Computed values

Task: estimate the PBEsol result for alpha2-Ti3Ga.
Answer: bulk modulus 129 GPa

Q: What does PBE give for Tc4Mn3B3 (Cmc21)?
A: The lattice constant a is 7.266 Å, the lattice constant b is 12.59 Å and the lattice constant c is 4.767 Å.

Q: What does PBE give for orthorhombic Li3SbTe4 (No. 25)?
A: The density of states within about 0.4 eV of the Fermi level is 0.416 states/eV per atom and the energy relative to the I-42m order is 91.46 meV/atom.

Task: estimate the LDA result for Pb2ZrTiO4S2 (I4mm).
Answer: lattice constant a 5.471 Å, lattice constant c 11.26 Å, density 6.719 g/cm³ and mean distance to the nearest neighbour 2.151 Å